According to DFT (PBE), Ba2SmBiO6 (space group C2/m, No. 12) has a formation energy from the elements of -2.37 eV atom⁻¹.
At the r2SCAN+rVV10 level, RbLuMg3Se5 (space group P3m1, No. 156) shows a formation energy from the elements of -1.64 eV atom⁻¹.
At the DFT (PBE) level, MnAlSi (space group Fdd2) shows a formation energy from the elements of -0.36 eV atom⁻¹.
At the r2SCAN meta-GGA level, Cu3ScS3 (space group P-31c, No. 163) shows a formation energy from the elements of -0.94 eV atom⁻¹.
At the r2SCAN meta-GGA level, Sc2AlGe2 (space group C2/m, No. 12) shows a formation energy from the elements of -0.68 eV atom⁻¹.
According to r2SCAN+rVV10, TiOSe (space group Pmmn, No. 59) has a formation energy from the elements of -2.26 eV atom⁻¹.
At the r2SCAN meta-GGA level, SrIn4 (space group I4/mmm, No. 139) shows a formation energy from the elements of -0.41 eV atom⁻¹.
According to r2SCAN+rVV10, CuPtTe2Cl (space group P3m1, No. 156) has a formation energy from the elements of -0.50 eV atom⁻¹.
According to r2SCAN+rVV10, Hg2PtF6 (space group R-3) has a formation energy from the elements of -1.48 eV atom⁻¹.
At the r2SCAN+rVV10 level, Li2CoCl4 (space group Cmmm, No. 65) shows a formation energy from the elements of -1.67 eV atom⁻¹.
At the r2SCAN+rVV10 level, Ba2PdO3 (space group Immm, No. 71) shows a formation energy from the elements of -2.26 eV atom⁻¹.
According to r2SCAN+U, Li3AlMo2O6 (space group R3m, No. 160) has a formation energy from the elements of -2.29 eV atom⁻¹.
According to DFT (PBE), BaMnGe (space group P4/nmm, No. 129) has a formation energy from the elements of -0.30 eV atom⁻¹.
At the r2SCAN meta-GGA level, Mo2ReO6 (space group P4_2/mnm, No. 136) shows a formation energy from the elements of -1.87 eV atom⁻¹.
According to r2SCAN meta-GGA, CdAl2Se4 (space group R-3m) has a formation energy from the elements of -0.88 eV atom⁻¹.
According to r2SCAN meta-GGA, Mn4Nb2O13 (space group C2/m, No. 12) has a formation energy from the elements of -2.19 eV atom⁻¹.
According to r2SCAN meta-GGA, Er2HgSb2 (space group P4/nmm, No. 129) (no spin) has a formation energy from the elements of -0.97 eV atom⁻¹.
At the r2SCAN+D4 level, LaTeI (space group P2_1/c, No. 14) shows a formation energy from the elements of -1.82 eV atom⁻¹.
According to r2SCAN meta-GGA, TbAu2Si2 (space group I4/mmm) has a formation energy from the elements of -0.61 eV atom⁻¹.
At the r2SCAN meta-GGA level, WRu2B (space group C2/m, No. 12) shows a formation energy from the elements of -0.22 eV atom⁻¹.
According to r2SCAN+rVV10, 15R-ZnS (space group R3m, No. 160) has a formation energy from the elements of -0.97 eV atom⁻¹. In experiments on ZnS (β, F-43m), the formation enthalpy is -203 kJ/mol.
At the r2SCAN meta-GGA level, V4Zn2O (space group P4/mmm, No. 123) shows a formation energy from the elements of -0.61 eV atom⁻¹.
At the r2SCAN meta-GGA level, Ba3Zn2Ga4 (space group P-62m) shows a formation energy from the elements of -0.44 eV atom⁻¹.
According to r2SCAN meta-GGA, NaHF(BF4) (space group P-1) has a formation energy from the elements of -2.78 eV atom⁻¹.